transition-state theory on r2SCAN+rVV10 predicts that the reaction OH* + EtOH → OEt* + H2O (EtOH = ethanol) on OH-terminated amorphous TiO$_{2}$ (4.1 OH nm⁻²) (1.46 nm² surface unit cell, gas-phase pressure of 10 Pa) (remark: not checked against measurements; one patch of a glass that a learned potential made) has an Arrhenius activation energy for desorption of the gaseous product at 250 °C of 0.66 eV, a base-10 logarithm of the Arrhenius A factor for release of the gaseous product from the surface, in s⁻¹, at 250 °C of 16.0 and a common logarithm of k$_{des}$ in s⁻¹ for the volatile product at 250 °C of 9.7.
HSE06 predicts that C-site Sc (ScC) in 4H-SiC (Wyckoff 2b site, 4-fold coordinated by Si, mean neighbour distance 1.88 Å) (remark: less sure for a partly filled d or f shell; a lower state may be missing; the host's gap may be too narrow; not checked against measurements) has a charge-state transition level (+2/+3) referenced to the VBM of 0.50 eV, a charge-state transition level (+2/+3) under the CBM of 2.64 eV, a charge-state transition level (+1/+2) referenced to the VBM of 0.95 eV and a charge-state transition level (+1/+2) under the CBM of 2.19 eV.
r2SCAN-D4/SMD//B3LYP-D4 gives the reaction in which peracetic acid oxidizes the Ge–Si bond of the SiGe model cluster GeH(SiH$_{3}$)(OH)–SiH$_{3}$ in water (with 3 extra water molecules treated explicitly, 1 mol L⁻¹ etchant, oxidation via a multistep mechanism) (remark: this method missed its lab check; ωB97M-V's barriers for Ge and SiGe are far above those from measured etch rates) a Gibbs free energy barrier at 25 °C (largest rise from the reactants or any preceding minimum) of 67.5 kJ mol⁻¹ and a per-bond log10 TST rate (rate in s⁻¹) for 1 M etchant at T = 25 °C of 1.0.
HSE06 (partly with r2SCAN force constants) + T-matrix and Boltzmann transport gives interstitial Ni in alpha-Al2O3 (R-3c) (charge +2, 2 unpaired electrons, no free-carrier scattering, averaged over directions) (remark: the same calculation in r2SCAN missed its lab check on dopants that give free carriers; the defect's scattering is probably a little low; leaves out scattering by the defect's spin or reorientation) a defect density threshold for 10% suppression of κ$_{ph}$ at T = 300 K of 3.4e+19 cm⁻³ and a defect density threshold for 50% suppression of κ$_{ph}$ at T = 300 K of 5.8e+20 cm⁻³.
harmonic transition-state theory on rev-vdW-DF2 predicts that the reaction BH3* + Cl* → BH2* + HCl* on Mo(110) precovered with 5.3 Cl per nm² (1.12 nm² cell) (remark: this method missed its lab check on clean surfaces' barriers; the layer rearranges into a higher form than its reference, and a lower one may exist; an adsorbed state may be short-lived) has a log10 of the backward rate constant in site⁻¹ s⁻¹ at 300 °C and unit coverages of 9.8.
r2SCAN predicts that halite-type Al$_{0.75}$Sc$_{0.25}$N with gallium replacing 33.3% of the host cations (fully relaxed Al$_{20}$Ga$_{16}$Sc$_{12}$N$_{48}$ supercell, one special quasi-random structure) (remark: the same calculation in r2SCAN+rVV10 missed its lab check) has a relative energy with respect to the wurtzite phase of 364.5 meV per formula unit.
ωB97M(2)//PBE0-D3(BJ) gives the gas-phase reaction Co(acac)3 + NH3 → Co(NH2)(acac)2 + Hacac (acac: acetylacetonato) (remark: not checked against measurements; the saddle lies below the separated products; the products need a change of spin; a lower saddle may have been missed; the barrier from the reactants' complex may be much higher) a single-step enthalpy barrier at 298 K from separated reactants of 111.5 kJ mol⁻¹.
PBEsol predicts that non-polar orthorhombic (Pbcn) Hf0.75Zr0.25O2 with uncompensated vacancies on 1.56% of the O sites (stress-free, one quasi-random Hf24Zr8O63 cell) (remark: not checked against measurements) has a calculated band gap (counting any defect levels) of 1.37 eV.
rev-vdW-DF2 gives the reaction CH3NH* → CH3* + NH* on Si-terminated Mo3Si(110) a length of the breaking C-N bond in the transition state of 1.97 angstrom, a ν$_{imag}$ of the transition state (magnitude, slab frozen) of 565 cm⁻¹, a total net Bader charge of the adsorbed species in the TS geometry of -1.17 e and a ZPE(TS) − ZPE(reactant state) of -0.20 eV.
optB88-vdW//rev-vdW-DF2 predicts that the reaction CH$_{4}$(a) → CH$_{3}$(a) + H(a) on Al-terminated γ-TiAl(110) (remark: the same calculation in rev-vdW-DF2 missed its lab check) has an activation energy from the adsorbed reactant of 1.56 eV and an apparent activation energy relative to the gas-phase reactant of 1.42 eV.
transition-state theory with Eckart tunneling on PW6B95-D3(BJ)//ωB97X-D3(BJ) gives the gas-phase oxidative addition Rh(hfac)(CO)2 + SiH4 → RhH(SiH3)(hfac)(CO)2 (hfac: hexafluoroacetylacetonate) (remark: the same calculation in ωB97M-V missed its lab check on rates; may be far slower at low pressure) a log₁₀[k$_{∞}$(100 °C)/(cm³ molec⁻¹ s⁻¹)] of -20.8, a log₁₀[k$_{∞}$(200 °C)/(cm³ molec⁻¹ s⁻¹)] of -19.1, a log₁₀[k$_{∞}$(300 °C)/(cm³ molec⁻¹ s⁻¹)] of -18.0 and a log₁₀[k$_{∞}$(400 °C)/(cm³ molec⁻¹ s⁻¹)] of -17.2.
r2SCAN predicts that an O atom (bonded to 1 Ga and 3 Zn; 3.24 Å from the defect) at interstitial H (charge -1; as a hydroxyl; nearest metals Ga at 2.4 Å, Ga at 2.5 Å, Zn at 2.5 Å, Zn at 3.2 Å and In at 3.4 Å) in InGaZnO$_{4}$ in a low-density amorphous state at 4.75 g/cm³ (remark: not checked against measurements; a learned potential made the glass; metals trap two of the electrons, and in HSE06 such forms are almost never as stable as charge +1; includes a lasting rearrangement of the glass; without the cell's charged background, about 0.2 eV higher per unit of positive charge; with the core hole its sign may differ) has an initial-state oxygen 1s core-electron binding energy minus its mean value in the film without defects of 0.56 eV and a ΔE$_{B}$(O 1s, initial state) with respect to the same site in the defect-free cell of 0.67 eV.
ωB97M-V//r2SCAN+rVV10 predicts that the ligand transfer F* + Si(CH3)3(NMe2) → NMe2* + SiF(CH3)3, which hands NMe2 to a top Zn atom (originally bonded to 4 F and 1 O) on fluorinated wurtzite ZnO (10$\bar{1}$0) surface with an F coverage of 11.9 nm⁻² (lateral cell area of 1.34 nm²) (remark: not checked against measurements; the surface is metastable, as it has a lower form) has a reaction energy with the surface in its lowest-energy configuration found, separated reactants to separated products of -1.16 eV.
LAK on r2SCAN geometries predicts that an O atom (bonded to 3 Ga at 1.84 to 1.98 Å) in amorphous Ga2O3 (defect-free, quenched sample 2) (remark: such values missed their lab check; a learned potential made the glass) has an oxygen-17 quadrupolar coupling C_Q of 4.90 MHz.
r2SCAN on r2SCAN+rVV10 geometries predicts that an S atom (bonded to H and C, and to 2 Rh of the surface) of intact adsorbed BuSH on bare Rh(111) (coverage 1.01 per nm²) (remark: at best metastable, as a reacted form is lower) has an atoms-in-molecules (AIM) charge on S in the ground state of 0.06 e, a QTAIM charge of S in the presence of the core hole, including the hole's charge of -0.19 e and an increase in the adsorbate's Bader electron population with the core hole (an overestimate of the charge transfer) of 0.84.
ωB97X-D3(BJ) predicts that gaseous InH2(SMe)⁺ (doublet, cation of: dihydrido(methanethiolato)indium) has an E$_{ZPE}$ of 1.380 eV, a lowest harmonic frequency of 58 cm⁻¹ and a maximum harmonic wavenumber ν̃_max of 3192 cm⁻¹.